DFT results

Crystal & Space group & Case & Theory & Remark & Average relaxation-induced bond strain with respect to the ideal as-cut geometry [%] & Maximum wire width measured from nucleus to nucleus [angstrom] \\
\hline
IrAl & Pm-3m & free-standing 0.96 nm diameter [111] nanowire, 28 atoms per repeat, as Al14Ir14 & r2SCAN meta-GGA & magnetic here, unlike the bulk, perhaps spuriously & -1.1 & 8.5 \\
NiSi2 & Fm-3m & free-standing 1.34 nm diameter [110] nanowire, 41 atoms per repeat, as Ni14Si27 & r2SCAN meta-GGA & - & -1.2 & 12.3 \\
Cu & Fm-3m & free-standing 1.27 nm diameter [111] nanowire, 69 atoms per repeat & r2SCAN meta-GGA & - & -1.0 & 11.6 \\
cobalt disilicide & Fm-3m, no. 225 & isolated [110] nanowire with a diameter of 1.63 nm, made, 63-atom Co21Si42 repeat unit & r2SCAN meta-GGA & - & -0.8 & 15.4 \\
ruthenium monoaluminide & Pm-3m, no. 221 & isolated [100] nanowire with a diameter of 1.84 nm, made, 60-atom Al30Ru30 repeat unit & r2SCAN meta-GGA & magnetic here, unlike the bulk, perhaps spuriously & -0.8 & 17.8 \\
tantalum monoarsenide & I4_1md, no. 109 & isolated [110] nanowire with a diameter of 0.43 nm, made, 4-atom Ta2As2 repeat unit & r2SCAN meta-GGA & magnetic here, unlike the bulk, perhaps spuriously & -3.4 & 3.2 \\
molybdenum monophosphide & P-6m2, no. 187 & isolated [10-10] nanowire with a diameter of 0.81 nm, made, 20-atom Mo10P10 repeat unit & r2SCAN meta-GGA & partly reconstructed from the ideal cut & 0.9 & 7.3 \\
aluminium & Fm-3m, no. 225 & isolated [100] nanowire with a diameter of 1.03 nm, made, 21 atoms per unit cell & r2SCAN meta-GGA & - & -1.1 & 8.7 \\
PtAl & P2_13, no. 198 & isolated [100] nanowire with a diameter of 0.95 nm, made, 24-atom Al12Pt12 repeat unit & r2SCAN meta-GGA & - & -1.3 & 8.6 \\
TiSi & Pnma & free-standing 0.48 nm diameter [001] nanowire, 6 atoms per repeat, as Ti3Si3 & r2SCAN meta-GGA & partly reconstructed from the ideal cut; magnetic here, unlike the bulk, perhaps spuriously & -1.4 & 3.0 \\
nickel monoaluminide & Pm-3m, no. 221 & isolated [110] nanowire with a diameter of 0.86 nm, made, 20-atom Al10Ni10 repeat unit & r2SCAN meta-GGA & - & -1.8 & 7.1 \\
tungsten silicide & I4/mmm, no. 139 & isolated [001] nanowire with a diameter of 1.28 nm, made, 75-atom W25Si50 repeat unit & r2SCAN meta-GGA & - & -0.9 & 12.7 \\
Co & P63/mmc & free-standing 0.56 nm diameter [10-10] nanowire, 10 atoms per repeat & DFT (PBEsol) & - & -3.2 & 5.0 \\
columbium & Im-3m, no. 229 & isolated [111] nanowire with a diameter of 0.75 nm, made, 7 atoms per unit cell & r2SCAN meta-GGA & magnetic here, unlike the bulk, perhaps spuriously & -3.7 & 5.1 \\
elemental rhodium & Fm-3m, no. 225 & isolated [111] nanowire with a diameter of 0.43 nm, made, 7 atoms per unit cell & r2SCAN meta-GGA & magnetic here, unlike the bulk, perhaps spuriously & -3.6 & 2.9 \\
WC & P-6m2 & free-standing 1.06 nm diameter [0001] nanowire, 24 atoms per repeat, as W12C12 & r2SCAN meta-GGA & magnetic here, unlike the bulk, perhaps spuriously & -2.1 & 8.6 \\
Al3Sc & Pm-3m & free-standing 0.47 nm diameter [110] nanowire, 6 atoms per repeat, as Al4Sc2 & r2SCAN meta-GGA & - & -2.4 & 3.3 \\
ruthenium monosilicide & Pm-3m, no. 221 & isolated [100] nanowire with a diameter of 0.81 nm, made, 12-atom Ru6Si6 repeat unit & r2SCAN meta-GGA & magnetic here, unlike the bulk, perhaps spuriously & -2.2 & 7.0 \\
TaN & P-6m2 & free-standing 1.23 nm diameter [10-10] nanowire, 56 atoms per repeat, as Ta28N28 & r2SCAN meta-GGA & magnetic here, unlike the bulk, perhaps spuriously & -2.0 & 11.5 \\